Computed values

compound & system & method & remark & result \\
\hline
bare α-Al2O3 (0001) substrate & C atom (bonded to 3 H and C) of intact adsorbed HNEtMe, adsorbed at a surface density of 0.73 × 10¹⁴ per cm² & PBEsol ΔSCF on r2SCAN+rVV10 geometries & - & C 1s core-level binding energy (CLBE, from the surface's pre-adsorption vacuum level, aligned to one measured peak) 290.33 eV \\
Si(100)-(2×1), with one OH and one H on each dimer, and every OH on the same side of the row & C atom (in C16H41HfN4; bonded to 2 H, N and C; one of 8 alike) of reacted Hf(NEt2)4 (turned into C16H41HfN4 (with H from the slab, on O)), coverage 0.42 per nm² & PBEsol ΔSCF on r2SCAN+rVV10 geometries & its lab check passed, but had no case like this; the surface is metastable, as it has a lower form; other products may be lower & C 1s core-level binding energy (CLBE, from the surface's pre-adsorption vacuum level, aligned to one measured peak) 289.98 eV \\
bare Mo(110) surface & C atom (bonded to H, 2 C and Co, and to Mo of the surface; one of 2 alike) of intact adsorbed CoCp2, adsorbed at a surface density of 0.89 × 10¹⁴ per cm² & RPBE ΔSCF on r2SCAN+rVV10 geometries & its lab check passed, but had no case like this; partly dissociated, with a bond stretched by over 18% & BE(C 1s) relative to the Fermi edge with single-line experimental calibration 284.29 eV \\
Ru(0001) with 1 ML of H in fcc sites & C atom (in C8H21HfO4; bonded to 2 H, O and C; C-O 1.45 Å, C-C 1.51 Å) of reacted Hf(OEt)4 (turned into C8H21HfO4 (with H from the slab, on Ru)), adsorbed at a surface density of 0.63 × 10¹⁴ per cm² & PBEsol ΔSCF on r2SCAN+rVV10 geometries & its lab check passed, but had no case like this; other products may be lower & BE(C 1s) relative to the Fermi edge with single-line experimental calibration 286.42 eV \\
hydroxylated rutile SnO2(110), with 4.7 terminal OH and 4.7 bridging OH per nm² & C atom (in C2H5Ga; bonded to 2 H, C and Ga) of the adsorbed product of the step O-H* + O-GaEt2* → (O)2GaEt* + C2H6 (earlier: GaEt3 binds at O-H and loses Et as C2H6), coverage 0.78 per nm² & r2SCAN ΔSCF on r2SCAN+rVV10 geometries & its lab check passed, but had no case like this; the product may have lower forms & C 1s core-level binding energy (CLBE, from the surface's pre-adsorption vacuum level, aligned to one measured peak) 289.09 eV \\
bare Ir(111) surface & C atom (bonded to H, 2 C and Co; C-C 1.40 to 1.44 Å, C-Co 2.15 Å; one of 4 alike) of intact adsorbed CoCp2, adsorbed at a surface density of 0.98 × 10¹⁴ per cm² & RPBE ΔSCF on r2SCAN+rVV10 geometries & its lab check passed, but had no case like this; partly dissociated, with a bond stretched by over 18%; may be in another magnetic state & BE(C 1s) relative to the Fermi edge with single-line experimental calibration 284.13 eV \\
bare W(110) surface & C atom (bonded to 2 H, C and S) of intact adsorbed BuSH, adsorbed at a surface density of 0.88 × 10¹⁴ per cm² & RPBE ΔSCF on r2SCAN+rVV10 geometries & its lab check passed, but had no case like this; at best metastable, as a reacted form is lower & BE(C 1s) relative to the Fermi edge with single-line experimental calibration 284.99 eV \\
monoclinic HfO2(001) between Ti3AlC(001) electrodes & added C atom (bonded to 2 Al at 2.04 to 2.05 Å, 3 Ti at 2.16 to 2.33 Å and 1 Hf at 2.60 Å; 0.5 Å outside the electrode's outer plane) at interstitial C (0.5 Å outside the electrode's outer plane) in a stack & r2SCAN ΔSCF & atoms' shifts narrowly missed their lab check; one small model of the interface; the stack's own moments are left out & C 1s CEBE (zero at E_F, scale calibrated to one measured line) 282.52 eV; C 1s XPS chemical shift from the mean line of the electrode interior in the defect-free stack 0.54 eV \\